BaPdCuGa (R3m), +1.5% biaxial strain in the (0001) plane by HSE06 => density of states within about 0.2 eV of the Fermi level 0.508 states/eV per atom, mean Fermi velocity 6.051 10⁵ m/s, energy relative to the unstrained cell 5.161 meV/atom, mean in-plane stress, positive in tension 2.311 GPa